Simulation summary

## Ta2WTi [Fm-3m], on the lattice of Ta2WRu
r2SCAN results
electron-phonon coupling constant λ: 0.992
electrons' mean free path at 300 K: 2.664 nm

## Ti4N3O [Cmmm]
r2SCAN results
electron-phonon coupling constant λ: 0.524
electrons' mean free path at 300 K: 4.614 nm

## orthorhombic WP2, +6.75% shear strain between [010] and [100]
r2SCAN results
electron-phonon coupling constant λ: 0.200
electrons' mean free path at 300 K: 15.21 nm

## YAu [Cmcm]
r2SCAN results
electron-phonon coupling constant λ: 0.385
electrons' mean free path at 300 K: 6.039 nm

## ZrWNb2 [Fm-3m], on the lattice of ZrWMo2
r2SCAN results
electron-phonon coupling constant λ: 1.295
electrons' mean free path at 300 K: 2.569 nm

## Zr4O [Pm-3m]
PBEsol results
electron-phonon coupling constant λ: 0.403
electrons' mean free path at 300 K: 5.917 nm

## AuAg [Pmma]
r2SCAN results
electron-phonon coupling constant λ: 0.181
electrons' mean free path at 300 K: 33.89 nm

## LiRhIn2 [Fm-3m]
PBEsol results
remark: doubtful: two programs disagree under PBEsol
electron-phonon coupling constant λ: 0.349

## W2Mo [Cmmm]
PBEsol results
electron-phonon coupling constant λ: 0.316
electrons' mean free path at 300 K: 15.10 nm

## Ti2TaAl5 [Pmmm]
r2SCAN results
electron-phonon coupling constant λ: 0.230
electrons' mean free path at 300 K: 12.52 nm

## Mg6ZnGa [Pm-3]
r2SCAN results
electron-phonon coupling constant λ: 0.430
electrons' mean free path at 300 K: 9.647 nm

## Nb2Al3 [Fdd2]
r2SCAN results
electron-phonon coupling constant λ: 0.588
electrons' mean free path at 300 K: 2.877 nm

## W2CoPt [Pmm2]
r2SCAN results
electron-phonon coupling constant λ: 0.285
electrons' mean free path at 300 K: 8.552 nm

## TaW2Ru [F-43m]
r2SCAN results
remark: doubtful: two programs disagree under PBEsol
electron-phonon coupling constant λ: 0.799

## NbTiSi2 [Amm2]
r2SCAN results
electron-phonon coupling constant λ: 0.467
electrons' mean free path at 300 K: 5.126 nm

## La2IrPd [Amm2]
r2SCAN results
electron-phonon coupling constant λ: 0.398
electrons' mean free path at 300 K: 6.544 nm

## VW3N4 [Amm2]
r2SCAN results
electron-phonon coupling constant λ: 0.881
electrons' mean free path at 300 K: 3.419 nm

## PdIn [P213]
PBEsol results
electron-phonon coupling constant λ: 0.277
electrons' mean free path at 300 K: 12.58 nm

## NbTiMo2 [F-43m], on the lattice of NbWMo2
PBEsol results
electron-phonon coupling constant λ: 0.582
electrons' mean free path at 300 K: 5.012 nm

## Ca2AgY [P4mm], on the lattice of Ca2MgY
PBEsol results
remark: doubtful
electron-phonon coupling constant λ: 0.308

## Sr2TiAlO6 [Fm-3m], on the lattice of Sr2ZrAlO6
r2SCAN results
electron-phonon coupling constant λ: 0.219
electrons' mean free path at 300 K: 4.313 nm

## MnP-type NiSi, +1.5% biaxial strain in the (001) plane
r2SCAN results
electron-phonon coupling constant λ: 0.227
electrons' mean free path at 300 K: 14.50 nm

## AuPt [Pmmn]
r2SCAN results
electron-phonon coupling constant λ: 0.392
electrons' mean free path at 300 K: 11.02 nm

## Nb [Fd-3m]
r2SCAN results
remark: doubtful: two programs disagree under PBEsol
electron-phonon coupling constant λ: 0.444
expt.: Nb (Im-3m): electron–phonon coupling constant 0.98 (tunnelling)

## LaAg4In [Cmmm]
r2SCAN results
electron-phonon coupling constant λ: 0.397
electrons' mean free path at 300 K: 7.192 nm

## ZrNbMoCu [F-43m], on the lattice of ZrNbMoIr
r2SCAN results
electron-phonon coupling constant λ: 0.610
electrons' mean free path at 300 K: 3.385 nm

## HfTaW2Si2 [Fmm2]
r2SCAN results
electron-phonon coupling constant λ: 0.775
electrons' mean free path at 300 K: 2.530 nm

## SrRhZn [Imma]
r2SCAN results
electron-phonon coupling constant λ: 0.369
electrons' mean free path at 300 K: 5.718 nm

## Mg2LuAg [F-43m]
r2SCAN results
electron-phonon coupling constant λ: 0.297
electrons' mean free path at 300 K: 9.525 nm

## Rh2ZnAl [Fm-3m]
r2SCAN results
electron-phonon coupling constant λ: 0.103
electrons' mean free path at 300 K: 37.60 nm

## orthorhombic NiGe, -1.5% uniaxial strain along [010]
r2SCAN results
electron-phonon coupling constant λ: 0.236
electrons' mean free path at 300 K: 12.17 nm

## ScZrAl4 [F-43m], on the lattice of ScZrGa4
r2SCAN results
electron-phonon coupling constant λ: 0.105
electrons' mean free path at 300 K: 17.22 nm